DFT results

[r²SCAN] AgSn (R-3m): atomic volume = 21.9 Å^3/atom
[GGA-PBEsol] NaAg2NbTe4 (I-42m): D_calc = 5.315 g cm⁻³, average nearest-neighbor distance ⟨dNN⟩ = 2.700 angstrom, lattice parameter along the a axis = 6.686 angstrom, cell length c = 11.77 angstrom, average distance from the Nb site to its 4 nearest neighbors = 2.606 angstrom
[rev-vdW-DF2] FeSe (iron(II) selenide) (Cmme), +1.5% biaxial (001) strain at constant perpendicular cell length: magnetic moment per atom = 0.00 μB/atom
[r²SCAN] NaBa4CrO6 (Cmcm): maximum local spin moment = 2.690 μB
[r2SCAN+rVV10] In7GaZrSe7 (P3m1): atomic volume = 28.5 Å^3/atom
[GGA-PBEsol] Cs2AgBiI6 (cesium silver bismuth iodide) (P4/mmm): mean density of states in a window of roughly ±0.2 eV centred on EF = 0.149 states/eV per atom
[PET-OMat-S (machine-learned potential)] Ni2Cu (Fm-3m), pressurized to 20 GPa: atomic volume = 11.8 Å^3/atom
[HSE06+D3(BJ)] Ge4SnSiN8 (R3m): calculated bandgap energy = 2.81 eV